At the DFT (r2SCAN) level, an Al₂MgTe₄(101) slab [I4̄] (remark: may be polar) shows a surface energy per unit area of 0.4 J/m². At the hybrid DFT (HSE06) level, Ba2MgCd3As4 [P-4m2] (carriers: both) shows a smallest HSE06 direct gap between the top two valence bands near the band edge of 0.57 eV, a HSE06-calculated contrast of electron vs. hole directions of 74.8 and an averaged effective mass of the heavier carrier type with the HSE06 hybrid functional of 0.32 m_0. According to DFT (r2SCAN), Zn₄HgRb₁₆P₈ [R3̄m] (temperature: 300) has a lattice thermal conductivity along the most conductive direction at 300 K (BTE, r2SCAN) of 0.37 W/(m·K), a mean κ_lat at 300 K with no phonon–isotope scattering (r2SCAN phonon BTE) of 0.36 W/(m·K), a four-phonon contribution to the total scattering rate of heat-carrying phonons at 300 K (BTE, r2SCAN) of 16.4 %, a phonon MFP at 50% of cumulative κL at 300 K from the Boltzmann transport equation with r2SCAN of 3.4 nm, a κL along a at 300 K (BTE, r2SCAN) of 0.35 W/(m·K) and a r2SCAN lattice thermal conductivity κL in the b direction at 300 K from the phonon Boltzmann equation of 0.35 W/(m·K). At the DFT (r2SCAN) level, Al₄Zr₈C₁₁ [R3̄m] shows a shear modulus of 155 GPa and a Young's modulus of 374 GPa. According to DFT (r2SCAN), cubic Laves phase Fe₂Gd has a calculated electronic band gap of 0.0 eV. At the r²SCAN+U level, V₃NbO₁₀ [P4] shows a formation enthalpy of -2.5 eV per atom. At the PBEsol, with HSE06's band energies level, BeTe [F-43m] (carriers: holes) shows a mobility of holes along the most favourable axis, computed using full matrix elements of 500 cm²/Vs, a product of the hole mobility and the 3/2 power of the relative DOS effective mass of 260 cm²/Vs, a momentum relaxation time τm for holes of 110 fs, an abs(S) at nh = 10¹⁸ cm⁻³ (same model) of 380 μV K⁻¹, an acoustic-phonon contribution to the hole resistivity, to the nearest 5% of 30 % and a valence-band DOS mass m*_DOS based on HSE06 band energies of 0.64 m_0. According to DFT (r2SCAN), the (21-31) surface of ZrNb6 [R-3] has a surface energy per unit area of 2.2 J/m². At the r²SCAN+rVV10 level, the (11-20) surface of LiGa3SnP4 [R3m] shows an ionization potential (IP) of 5.1 eV. At the r²SCAN+rVV10 level, ZnB₂S₄ [I4̄] shows a net magnetization of 0.0 μ_B/atom. At the DFT (r2SCAN) level, MgB2C2 [Pbcn] shows a formation enthalpy of -0.2 eV per atom. According to r²SCAN+rVV10, a nitrogen trifluoride(101̄) slab [P1̄] has a surface energy per unit area of 0.1 J/m². At the Boltzmann equation in r²SCAN+rVV10 level, GaNaGeAs₂ [R3m] (temperature: 300) shows a lattice thermal conductivity (κxx + κyy + κzz)/3 at 300 K (r2SCAN, BTE) of 5.18 W/(m·K), a lattice thermal conductivity along the least conductive direction at 300 K (dispersion-corrected r2SCAN) of 1.88 W/(m·K), a κL,max/κL,min (r2SCAN+vdW, 300 K) of 3.6, a r2SCAN+vdW average phonon linewidth-to-frequency ratio at 300 K of 1.5 % and a relative coherence contribution to the lattice thermal conductivity at 300 K (BTE, r2SCAN) of 1.70 %. According to r²SCAN+rVV10, U₃BaK₄O₁₂ [Fmm2] has a compression modulus of 72 GPa. According to DFT (r2SCAN), Ir₃Sr₂Sb [R3̄m] has an atomic volume of 20 Å3/atom. According to DFT (r2SCAN), the (101) surface of VSi2 [Ccce] has a surface energy per unit area of 2.1 J/m².